Simulation summary

- amorphous SiO2 with 4.1 OH per 100 Å² of surface, reaction O-H* + HfCl4 → O-HfCl3* + HCl at a full inhibitor layer of CF3COOH (bound by CF3COOH + OH* → C2O2F3* + H2O; 3.4 per nm²), less one molecule per cell,, in-plane cell area 1.45 nm², pressure of the gas 10 Pa: transition-state theory on HSE06-D3(BJ)//r2SCAN+rVV10 (remark: not checked against measurements; one patch of a glass that a learned potential made; the slab has a lower form; with estimated vibrations) Arrhenius activation energy Ea with the adsorbed state as initial state, T = 250 °C 0.57 eV, log10(k/s⁻¹) from the adsorbed state at 250 °C 7.6, log10 of the reverse rate constant in s⁻¹ at 250 °C 12.0, log10 of the reaction probability per impingement at T = 250 °C -1.4
- amorphous Si3N4 with 4.3 NH2 and 4.3 NH per nm², carrying the product of Mo(PhEt)2 → Mo(PhEt)* + PhEt, reaction Mo(PhEt)* + H2 → Mo(H2)* + PhEt (with further changes of bonds, with the co-reactant's H-H bond parted), in-plane cell area 1.16 nm², pressure of the gas 10 Pa: transition-state theory on optB88-vdW//r2SCAN+rVV10 (remark: not checked against measurements; a lower path may exist; its edge-sharing tetrahedra may be unusually reactive; one patch of a glass that a learned potential made; other bonds change too; the precursor's own reaction is doubtful; the saddle covers only part of the step; the slab has a lower form) Arrhenius activation energy Ea with the adsorbed state as initial state, T = 250 °C 1.53 eV, log10(k/s⁻¹) from the adsorbed state at 250 °C -3.1, log10 of the reverse rate constant in s⁻¹ at 250 °C 0.9, log10 of the reaction probability per impingement at T = 250 °C -15.8